Simulation summary

bare NiSi(010), in the setting Pnma, whose b is the shortest axis, surface Ni atom (bonded to 4 Si, and to Si of the adsorbate; level with the adsorbate-free surface's top heavy atom) beside reacted Si2H6 (split into H4Si2 (on Ni) and 2 × H (on Si)), coverage 0.89 per nm² by PBEsol ΔSCF on r2SCAN+rVV10 geometries (remark: its lab check passed, but had no case like this; the thin slab distorts; the surface is metastable, as it has a lower form; other products may be lower) => ΔBE(Ni 2p3/2) vs. the substrate peak -0.39 eV